Computed values

Na8SnGeO6 (P1) by DFT-PBEsol => E_f -1.46 eV atom⁻¹
MoMn (Cmmm) by DFT-PBEsol => E_f 0.12 eV atom⁻¹
Ni3Te2 (P2_1/m) by DFT-r2SCAN (remark: doubtful: it includes the strain energy of another functional's geometry) => E_f -0.14 eV atom⁻¹
Co3PdSi4 (R3) by DFT-PBE => E_f -0.42 eV atom⁻¹
InGaPSb (P3m1) by DFT-PBEsol => E_f -0.16 eV atom⁻¹
YMn6Sn2Si2Ge2 (P6/mmm) by DFT-PBEsol (remark: doubtful: it includes the strain energy of another functional's geometry) => E_f -0.29 eV atom⁻¹
Ni2Cu3 (R-3m) by RPBE (remark: doubtful: it includes the strain energy of another functional's geometry) => E_f 0.03 eV atom⁻¹
ordered W0.5Mo0.5 (Cmme) by PET-OMAD-S (machine-learned potential) => E_f 0.00 eV atom⁻¹